According to r²SCAN ΔSCF on r²SCAN+rVV10 geometries, clean C54-TiSi2(001) (remark: its lab check passed, but had no case like this; the thin slab distorts; the surface is metastable, as it has a lower form; its calibration, in a metal, may not carry over) has a core-level Ti 2p3/2 binding energy (interior line, in the bulk, from the Fermi level, calibrated to one measured line) of 453.35 eV.
At the ωB97M-V//ωB97X-D3(BJ) level, the gas-phase reaction HfCpCl3 + Si(NH2)4 → Hf(NHSi(NH2)3)CpCl2 + HCl (second reactant: a molecular model of an amino group; surface modeled: silicon nitride) (remark: not checked against measurements; the saddle lies below the separated products; another of the model's groups binds in the highest saddle, which may lie too low) shows an activation enthalpy at 298 K (from separated reactants, singlet path) of -3.6 kJ/mol.
At the RPBE//rev-vdW-DF2 level, BH* + * → B* + H* on Mo(110), with * a surface site shows an activation barrier from the adsorbed reactant of 0.44 eV.
At the r²SCAN+rVV10 level, a (-201)-oriented freestanding β-Ga2O3 (C2/m) film 6 cation layers thick (indexed on a 12.2 × 3.0 × 5.8 Å cell, 2×1 cell, with 2 × (O replaced by NH) on each face per 45 Å² cell) (remark: not checked against measurements) shows an effective coordination number in cation layer 1 (counted from the surface, mean of both faces) of 4.6, an effective coordination number in cation layer 2 (counted from the surface, mean of both faces) of 4.8 and an effective coordination number in cation layer 3 (counted from the surface, mean of both faces) of 4.9.